At the r2SCAN level, the (0001) facet of Ru₂B (P3̄m1, No. 164) shows an electron work function of 4.9 eV. At the r²SCAN+rVV10 level, the (111) surface of Pt9Si2As6 (Fm-3m) shows an electron work function of 4.7 eV. According to r2SCAN, the (001) facet of Mn₂FeCo₅Sn₂ (I4/mmm, No. 139) has an electron work function of 4.3 eV. Experiment gives Ta (bcc, Im-3m) a work function of 4.25 eV (thermal work function). According to r²SCAN+rVV10, the (310) surface of Ta (Im-3m) has an electron work function of 4.0 eV. At the r2SCAN level, the (210) facet of AcCoSi (P2₁3, No. 198) (no spin) shows an electron work function of 3.2 eV. According to r2SCAN, the (170) facet of MnAuB (Cmcm, No. 63) has an electron work function of 4.7 eV. According to r2SCAN, the (101) surface of ZrCo (Cmcm) has an electron work function of 3.9 eV. According to r2SCAN, the (100) facet of IrSiAs (Pmn2₁, No. 31) has an electron work function of 4.8 eV. According to r²SCAN+D4, the (221̄) facet of U₂GeSe (C2/c, No. 15) has an electron work function of 3.4 eV. At the r2SCAN level, the (10-10) surface of V2AlC MAX phase (P63/mmc) shows an electron work function of 4.3 eV. At the PBEsol level, the (100) facet of rock salt ScO shows an electron work function of 2.1 eV. According to r2SCAN, the (010) facet of MnFe₅Al₆ (Cmmm, No. 65) has an electron work function of 4.6 eV. At the r2SCAN level, the (0001) surface of Zr2Be2Cl (P63/mmc) shows an electron work function of 3.5 eV. According to r2SCAN, the (100) facet of Rh₂ZrSn (I4/mmm, No. 139) has an electron work function of 4.0 eV. At the r2SCAN level, the (101) surface of HfIrGe (Pnma) shows an electron work function of 4.0 eV. According to r²SCAN+rVV10, the (001) facet of RaThSbS (P4/nmm, No. 129) has an electron work function of 1.9 eV. At the PBEsol level, the (10-10) surface of CaRh3Ga2 (P6/mmm) shows an electron work function of 3.0 eV. At the r2SCAN level, the (012) facet of Mn₄GeP (Pnma, No. 62) shows an electron work function of 4.2 eV. According to r2SCAN, the (111) facet of LuNi (Cmcm, No. 63) (no spin) has an electron work function of 3.6 eV. According to r2SCAN, the (100) facet of Ba₂TaO₄ (I4/mmm, No. 139) has an electron work function of 2.5 eV. According to r2SCAN, the (201) facet of Tm₂InSi₂ (P4/mbm, No. 127) has an electron work function of 4.0 eV. At the PBEsol level, the (103) facet of UCo₂B₂ (I4/mmm, No. 139) (no spin) shows an electron work function of 3.6 eV. According to r2SCAN, the (001) facet of Ta₂CSe (P4/nmm, No. 129) has an electron work function of 4.8 eV. In the lab, W2C (phase not stated) shows a work function of 4.58 eV (thermionic emission). At the r2SCAN level, the (210) facet of W₂C (Pnnm, No. 58) shows an electron work function of 4.7 eV.